First-principles data

Pca21-phase HfO2 doped with 6.25% Al and 6.25% Y (cation-site basis) and containing 3.12% compensating O vacancies (O-site basis), zero stress, one Hf28Al2Y2O62 special quasirandom structure (SQS)
functional: hybrid DFT (HSE06)
remark: the polar phase is strongly distorted; the cell is held, and may deform if free
mean static relative permittivity at constant strain: 25.8
ε11^S (static, a = long axis): 18.8
static dielectric tensor component ε22 at constant strain: 27.6
low-frequency dielectric constant along [001], the polar axis, at constant strain: 31.2

t-phase ZrO2 (space group P42/nmc) with 3.12 cation% Ce, zero stress, one Zr31CeO64 special quasirandom structure (SQS)
functional: hybrid DFT (HSE06)
remark: the same calculation in r2SCAN+rVV10 missed its lab check
mean static relative permittivity at constant strain: 52.1
minimum principal static dielectric constant (clamped, constant strain): 18.8
intermediate principal static dielectric constant (strain-clamped): 68.8
maximum principal value of the clamped static dielectric tensor (constant strain): 68.8

monoclinic P21/c HfO2 with 6.25% cation-site Gd doping and 1.56% of O sites vacant for charge compensation, εxx = εyy = -1% referred to the polar phase's (001) plane, this phase's own lowest-energy orientation, one SQS realization, Hf30Gd2O63
functional: DFT (LDA)
remark: not checked against measurements
mean static relative permittivity at constant strain: 16.8
static ε^S33 in the film frame, long axis along the normal and twofold axis in the plane: 14.5
mean high-frequency relative permittivity: 4.95
minimum principal static dielectric constant (clamped, constant strain): 14.2
intermediate principal static dielectric constant (strain-clamped): 17.6
maximum principal value of the clamped static dielectric tensor (constant strain): 18.5

P21/c monoclinic phase of Hf0.5Zr0.5O2 with Al dopants on 12.5% of cation sites and Ta co-dopants on 12.5%, zero stress, one Hf12Zr12Al4Ta4O64 special quasirandom structure (SQS)
functional: DFT (LDA)
mean static relative permittivity at constant strain: 19.1
minimum principal static dielectric constant (clamped, constant strain): 15.9
intermediate principal static dielectric constant (strain-clamped): 20.0
maximum principal value of the clamped static dielectric tensor (constant strain): 21.5

polar orthorhombic (Pca21) Hf0.75Zr0.25O2 with Al on 12.5% of the cation sites and compensating vacancies on 3.12% of the O sites, stress-free, one quasi-random Hf21Zr7Al4O62 cell
functional: DFT (r2SCAN)
mean static relative permittivity at constant strain: 25.7
ε11^S (static, a = long axis): 19.6
static dielectric tensor component ε22 at constant strain: 25.7
low-frequency dielectric constant along [001], the polar axis, at constant strain: 31.8

tetragonal (P42/nmc) Hf0.25Zr0.75O2 with Sc on 6.25% of the cation sites and compensating vacancies on 1.56% of the O sites, stress-free, one quasi-random Zr23Hf7Sc2O63 cell
functional: DFT (LDA)
remark: the same calculation in r2SCAN+rVV10 missed its lab check
mean static relative permittivity at constant strain: 38.5
minimum principal static dielectric constant (clamped, constant strain): 21.1
intermediate principal static dielectric constant (strain-clamped): 46.7
maximum principal value of the clamped static dielectric tensor (constant strain): 47.8

t-phase ZrO2 (P42/nmc) with 18.8% Yb (cation-site basis) and 4.69% compensating O vacancies (O-site basis), zero stress, one Zr26Yb6O61 special quasirandom structure (SQS)
functional: DFT (r2SCAN)
remark: the same calculation in r2SCAN+rVV10 missed its lab check; the tetragonal cell is distorted, and is tetragonal only on average; nearer to cubic than to tetragonal
mean static relative permittivity at constant strain: 30.4
minimum principal static dielectric constant (clamped, constant strain): 28.1
intermediate principal static dielectric constant (strain-clamped): 30.0
maximum principal value of the clamped static dielectric tensor (constant strain): 33.1

monoclinic (P21/c) HfO2 with Y on 18.8% of the cation sites and compensating vacancies on 4.69% of the O sites, stress-free, one quasi-random Hf26Y6O61 cell
functional: hybrid DFT (HSE06)
mean static relative permittivity at constant strain: 16.4
minimum principal static dielectric constant (clamped, constant strain): 14.7
intermediate principal static dielectric constant (strain-clamped): 16.8
maximum principal value of the clamped static dielectric tensor (constant strain): 17.7

Pca2₁ ZrO2 with 6.25% Ga on cation sites, compensated by vacancies on 1.56% of O sites, (001) film, biaxial strain ε = -2%, one quasi-random cation arrangement in a Zr30Ga2O63 cell
functional: DFT (r2SCAN)
remark: not checked against measurements
mean static relative permittivity at constant strain: 27.2
static relative permittivity εr along the film normal at constant strain: 35.2
mean high-frequency relative permittivity: 4.98
ε11^S (static, a = long axis): 20.8
static dielectric tensor component ε22 at constant strain: 25.6
low-frequency dielectric constant along [001], the polar axis, at constant strain: 35.2

monoclinic P21/c HfO2 with 3.12% cation-site Ca doping and 1.56% of O sites vacant for charge compensation, εxx = εyy = 0% referred to the polar phase's (001) plane, this phase's own lowest-energy orientation, one SQS realization, Hf31CaO63
functional: DFT (r2SCAN)
remark: not checked against measurements
mean static relative permittivity at constant strain: 17.5
static ε^S33 in the film frame, long axis along the normal and twofold axis in the plane: 15.0
mean high-frequency relative permittivity: 4.51
minimum principal static dielectric constant (clamped, constant strain): 14.6
intermediate principal static dielectric constant (strain-clamped): 18.9
maximum principal value of the clamped static dielectric tensor (constant strain): 19.1

Pca21-phase ZrO2 doped with 6.25% Y and 6.25% Gd (cation-site basis) and containing 3.12% compensating O vacancies (O-site basis), zero stress, one Zr28Y2Gd2O62 special quasirandom structure (SQS)
functional: DFT (r2SCAN)
remark: a more distorted form of the stress-free polar phase is lower
mean static relative permittivity at constant strain: 26.5
ε11^S (static, a = long axis): 21.2
static dielectric tensor component ε22 at constant strain: 26.6
low-frequency dielectric constant along [001], the polar axis, at constant strain: 31.9

rutile TiO2, (100) film clamped to the lattice of SnO2, space group Pnn2, the ideal rutile cell's axes, single domain at 0 K and fixed strain
functional: DFT (PBEsol)
remark: the same calculation in r2SCAN+rVV10 missed its lab check; the cell is polar, so this may be a frozen ferroelectric's response; undoped rutile TiO2 comes out much too soft
mean static relative permittivity: 44.3
static relative permittivity along the film normal: 44.3
static k-value in the a direction: 44.3
static permittivity in the b direction: 63.3
static dielectric constant along c: 25.3

P21/c monoclinic Hf0.5Zr0.5O2 with 3.12% La and 3.12% Y cation-site substitution and 1.56% compensating O-site vacancies, zero stress, one Hf15Zr15LaYO63 special quasirandom structure (SQS)
functional: DFT (r2SCAN)
mean static relative permittivity at constant strain: 19.3
minimum principal static dielectric constant (clamped, constant strain): 16.3
intermediate principal static dielectric constant (strain-clamped): 20.3
maximum principal value of the clamped static dielectric tensor (constant strain): 21.3

t-phase Hf0.5Zr0.5O2 (P42/nmc) with 6.25% Gd (cation-site basis) and 1.56% compensating O vacancies (O-site basis), εxx = εyy = +2% referred to the polar phase's (111) plane, this phase's own lowest-energy orientation, one SQS realization, Hf15Zr15Gd2O63
functional: DFT (r2SCAN)
remark: the same calculation in r2SCAN+rVV10 missed its lab check; the tetragonal cell is distorted, and is tetragonal only on average
mean static relative permittivity at constant strain: 33.9
zero-frequency out-of-plane permittivity, strain-clamped, with the fourfold axis roughly 55° from the film normal: 33.7
minimum principal static dielectric constant (clamped, constant strain): 19.7
intermediate principal static dielectric constant (strain-clamped): 35.7
maximum principal value of the clamped static dielectric tensor (constant strain): 46.3

t-phase HfO2 (P42/nmc) with 12.5% Sc (cation-site basis) and 3.12% compensating O vacancies (O-site basis), εxx = εyy = -2% referred to the polar phase's (001) plane, this phase's own lowest-energy orientation, one SQS realization, Hf28Sc4O62
functional: DFT (r2SCAN)
remark: the same calculation in r2SCAN+rVV10 missed its lab check; the tetragonal cell is distorted, and is tetragonal only on average
mean static relative permittivity at constant strain: 37.8
out-of-plane static dielectric constant at fixed strain, with the fourfold axis along the film normal: 19.6
minimum principal static dielectric constant (clamped, constant strain): 19.5
intermediate principal static dielectric constant (strain-clamped): 41.5
maximum principal value of the clamped static dielectric tensor (constant strain): 52.5

t-ZrO2 (P42/nmc) with 3.12% N on the anion sites and 1.56% compensating O vacancies (per O site), Zr32O61N2 cell, energetically most favorable orientation of this phase when held to the polar phase's (111) plane at +2% equibiaxial strain
functional: DFT (PBEsol)
remark: the same calculation in r2SCAN+rVV10 missed its lab check; the tetragonal cell is distorted, and is tetragonal only on average; functionals disagree widely
mean static relative permittivity at constant strain: 39.4
zero-frequency out-of-plane permittivity, strain-clamped, with the fourfold axis roughly 55° from the film normal: 31.1
minimum principal static dielectric constant (clamped, constant strain): 20.8
intermediate principal static dielectric constant (strain-clamped): 39.2
maximum principal value of the clamped static dielectric tensor (constant strain): 58.2